Calculated properties

Within PBEsol, Na₃SBr (R3c) is found to have an energy of formation of -1.21 eV per atom.
ZnSiP₂S₈ (P-42m) was studied in optB86b-vdW, where its net moment equals 0.00 μB per atom.
Within HSE06, Li₄(CN₂)F₂ (C2/m) is found to have a net moment of 0.00 μB per atom.
Within r2SCAN, Ba₂Nb₅O₉ (P4/mmm) is found to have a spin polarisation of the current, negative for the minority spin of 0.0 %, a lowest plasma frequency of any direction of 1.18 eV, a highest plasma frequency of any direction of 3.65 eV, a resistivity times mean free path of 30.5 10⁻¹⁶ Ω m², a resistivity times mean free path, along the best axis of 21.6 10⁻¹⁶ Ω m² and a resistivity times mean free path, along the worst axis of 178.2 10⁻¹⁶ Ω m².